DFT results

With HSE06, we obtain for ZrMo3S2Te6 in P3m1 a calculated band gap of 0.00 eV.
With rev-vdW-DF2, we obtain for beta-oxygen (remark: doubtful: the pseudopotential, basis or grid may have caused an error) a volume of 17.9 Å³ per atom.
Calculations on IrN2 (iridium pernitride) in P21/c with HSE06 yield a calculated band gap of 1.08 eV.
With MACE-MPA-0 (machine-learned potential), we obtain for HfTiCo2Ge4 in P4mm a lowest optical phonon at the zone centre (negative if imaginary) of 69.07 cm⁻¹.